Task: estimate the RPBE-D3//r2SCAN+rVV10 result for F2 adsorbed on 4H-SiC(0001), with one OH on each top Si atom (coverage 1.02 per nm², reacted: split into F (on Si) and HF (with H from the surface, unbound), 1 F-F bond opened) (remark: not checked against measurements; an idealized termination; other products may be lower).
Answer: reactive adsorption energy from the gas (negative if exothermic) -3.34 eV

Task: estimate the harmonic transition-state theory on rev-vdW-DF2 result for the reaction CH3C* + O* → CH2C* + OH* on the Ru(10-11) surface (remark: this method missed its lab check on barriers).
Answer: common logarithm of the rate constant of the forward reaction in s⁻¹ per site, at 200 °C and unit coverages -1.7, common logarithm of the rate constant of the forward reaction in s⁻¹ per site, at 300 °C and unit coverages 0.8, common logarithm of the rate constant of the forward reaction in s⁻¹ per site, at 400 °C and unit coverages 2.6 and common logarithm of the rate constant of the back reaction in s⁻¹ per site, at 300 °C and unit coverages 6.5

Q: What does r2SCAN+rVV10 with HSE06 band edges give for germanium at the selenium position (Ge(Se)) in 2H-tungsten diselenide [P6_3/mmc]?
A: The ZPL (e⁻ capture at q = 0) is 1.03 eV, the dFC (electron capture, initial charge state 0) is 0.32 eV, the ⟨ħω⟩ (e⁻ capture, initial q = 0) is 21 meV, the lower bound on the electron–phonon coupling strength (Huang–Rhys S) for electron capture at defect charge 0 is 15.0, the classical CC-diagram barrier to nonradiative electron trapping by a defect of charge 0 is 0.40 eV and the luminescence band width at 300 K for capture of an electron by the defect with charge 0 is 0.31 eV.

Q: What does r2SCAN meta-GGA give for an O atom (bonded to 2 In and 1 Ga at 1.90 to 2.24 Å) in a-InGaZnO4 (cooling rate 270 K/ps) (non-defective cell, melt-quench realization 4) (remark: such values missed their lab check; a learned potential made the glass)?
A: The ¹⁷O quadrupole coupling constant (C_Q) is 4.75 MHz and the electric field gradient asymmetry parameter is 0.57.